DFT results

When the V_Si–O complex in TiSi [Pnma] (O next to 5 Ti) is calculated with r²SCAN, the d_min(O-Ti) is 1.89 Å and the off-centre distance of oxygen from the closest ideal silicon site (vacated) is 0.80 Å.
When the oxygen interstitial in TiN [Fm-3m] (most stable site, O next to 4 Ti and 4 N) is calculated with r²SCAN, the d_min(O-Ti) is 1.90 Å, the d_min(O-N) is 2.15 Å and the distance from O to the nearest ideal N lattice site is 1.83 Å.